FeNa4O5 in P4/n, #85 / r2SCAN+U / density: 3.14 g/cm³
Al3IrEu in I4mm, #107 / r2SCAN / net moment: 0.00 μB per atom
Cu2RbI2Br in Cmcm, #63 / r2SCAN+rVV10 / net moment: 0.00 μB per atom
ZnCo4Si3 in R3, #146 / r2SCAN / net moment: 0.27 μB per atom
Pb3S2I2 in C2/m, #12 / HSEsol / calculated least direct gap: 1.85 eV / calculated band gap with spin-orbit coupling: 1.28 eV / density: 6.52 g/cm³ / energy above competing phases: 13 meV/atom
Lu4Ni2B3C4 in I4/mmm / r2SCAN / net moment: 0.00 μB per atom
VGa4O8 in C2/m, #12 / r2SCAN+U (remark: the magnetic order is undecided) / net moment: 0.08 μB per atom
Co2CsF7 in P4/mmm, #123 / r2SCAN+U / largest atomic moment: 3.08 μB / magnetisation: 0.00 T / lead of parallel spins over the best other order: -124 meV per magnetic atom
Fe2NCl in Pna2_1, #33 / r2SCAN+rVV10 / density: 4.36 g/cm³ / energy above competing phases: 189 meV/atom / cohesive energy: 4.33 eV/atom
Cu2SrSiSe4 in Ama2, #40 / PBE / energy of formation: -0.65 eV per atom
MoKCl3 in C2/m, #12 / r2SCAN+U+rVV10 / calculated band gap: 2.11 eV
AgCs2I3 in Cmc2_1, #36 / PBE / net moment: 0.00 μB per atom
LaCs3F6 in Fm-3m, #225 / r2SCAN / energy of formation: -3.46 eV per atom
cotunnite-type PbBr2 in Pnma / r2SCAN+rVV10 / density: 6.73 g/cm³ / energy above competing phases: -393 meV/atom / cohesive energy: 3.08 eV/atom [expt.: density 6.7 g/cm³, cohesive energy 167.6 kcal/mol (298 K)]
ThCr2Si2-type Rh2BaAs2 / anisotropic Eliashberg theory in PBEsol / superconducting temperature by anisotropic Eliashberg theory: 1.0 K
KTaO2(TeO3) in P21/m / r2SCAN / density: 5.36 g/cm³ / energy above competing phases: 27 meV/atom / cohesive energy: 5.37 eV/atom
CoCuO3 in R-3, #148 / r2SCAN+U / density: 6.31 g/cm³ / energy above competing phases: 39 meV/atom
MoO2Cl2 in Fmm2, #42 / r2SCAN+rVV10 / net moment: 0.00 μB per atom
ScTh2H6 in Immm, #71 / r2SCAN+rVV10 / bulk modulus: 94 GPa
MnLi2N2H2 in Ima2, #46 / r2SCAN+rVV10 / calculated least direct gap: 1.97 eV
Y2OsIr3B4 in C2 / r2SCAN / density: 11.24 g/cm³ / energy above competing phases: 0 meV/atom / cohesive energy: 7.03 eV/atom / states at Fermi level: 0.41 per eV per atom
CrCl3 in Pm-3m, #221 / PBE / density: 2.52 g/cm³ / cohesive energy: 2.96 eV/atom [expt.: CrCl3 (hexagonal): density 2.87 g/cm³ (298 K); CrCl3 (phase not stated): cohesive energy 3.19 eV per atom (heats of formation)]
half-Heusler PtScSb in F-43m, #216, compare: mixture / LDA against the same mixture / energy in LDA above the mixture of its competing phases: -234 meV per atom
ordered Na0.5Li0.5BeN in C222_1, #20 / r2SCAN+rVV10 / net moment: 0.00 μB per atom
Ba2SiS4 in P2_1/m, #11 / r2SCAN / calculated band gap: 3.57 eV
BiAg3S3 in R3c, #161 / r2SCAN / energy of formation: -0.22 eV per atom
Ti2RaOTe2 in P4/mmm, #123 / r2SCAN / largest atomic moment: 0.85 μB / magnetisation: 0.00 T / size of the spin polarisation at Fermi level: 0.0 % / lead of parallel spins over the best other order: -135 meV per magnetic atom
Cr5KTe8 in C2/m, #12 / PBE / energy of formation: -0.31 eV per atom
Ti2PbSrO6 in R3m, #160 / r2SCAN / net moment: 0.00 μB per atom
Nb3Ba2O9 in P-3m1, #164 / r2SCAN / energy of formation: -3.10 eV per atom
Bi3Zr5O in P6_3/mcm, #193 / PBEsol / net moment: 0.00 μB per atom
Ag5Fe3In2S10 in Pm / r2SCAN / density: 4.69 g/cm³ / energy above competing phases: 26 meV/atom / cohesive energy: 3.60 eV/atom